Computed values

compound	case	method	remark	height above the adsorbate-free surface's top heavy atom [Å]
fluorinated monoclinic HfO2(001), with 7.6 bridging F per nm²	F atom (in C5HF6O2; bonded to C; F-C 1.33 Å; one of 3 alike) of reacted hexafluoroacetylacetone (enol) (split into C5HF6O2 (on Hf) and H (on O)), coverage 0.95 per nm²	r²SCAN+rVV10	one of several forms of this termination; the surface is metastable, as it has a lower form; other products may be lower	3.1
bare (111)-oriented iridium surface	O atom (in C3NiO3; bonded to C; O-C 1.14 Å) of the adsorbed product of the step Ni(CO)4 → Ni(CO)3* + CO*, coverage 0.98 per nm²	r²SCAN+rVV10	the product may have lower forms	4.5
bare MgO(100)	Cl atom (in Cl3Si; bonded to Si; Cl-Si 2.03 Å; one of 2 alike) of the adsorbed product of the step Si2Cl6 → SiCl3* + SiCl3* (SiCl3 = trichlorosilyl), coverage 0.71 per nm²	r²SCAN+rVV10	the product may have lower forms	3.1
bare (0001) β-Si$_{3}$N$_{4}$	Cl atom (bonded to Si, and to Si of the surface; Cl-Si 2.34 Å, Cl-surface Si 2.24 Å) of intact adsorbed SiHCl3, coverage 0.67 per nm²	r²SCAN+rVV10	the surface is metastable, as it has a lower form; at best metastable, as a reacted form is lower	1.5
SH/H-terminated Ge(100)-(2×1) (one of each per dimer, all SH on the same side of the dimer row)	Cl atom (in Cl3Hf; bonded to Hf; Cl-Hf 2.30 Å) of the adsorbed product of the step S-H* + HfCl4 → S-HfCl3* + HCl, coverage 0.78 per nm²	r²SCAN+rVV10	the product may have lower forms	2.9
monoclinic ZrO$_{2}$($\bar{1}$11) hydroxylated to 4.5 bridged OH groups/nm²	Zr atom (bonded to 3 N and 2 C, and to 2 O of the surface) of intact adsorbed ZrCp(NMe2)3, coverage 0.75 per nm²	r²SCAN+rVV10	partly dissociated, with a bond stretched by over 18%; a bond of the surface opens	1.5
clean C54-TiSi$_{2}$(001)	Br atom (bonded to Ti, and to Ti of the surface; Br-Ti 2.87 Å, Br-surface Ti 2.71 Å; one of 2 alike) of intact adsorbed TiBr4, coverage 0.64 per nm²	r²SCAN+rVV10	the thin slab distorts; the surface is metastable, as it has a lower form; partly dissociated, with a bond stretched by over 18%	2.5
bare (0001)-oriented ruthenium surface	O atom (bonded to C and Ru, and to Ru of the surface; O-C 1.39 Å, O-Ru 2.08 Å, O-surface Ru 2.04 Å) of intact adsorbed Ru(acac)3, coverage 0.63 per nm²	r²SCAN+rVV10	partly dissociated, with a bond stretched by over 18%	2.0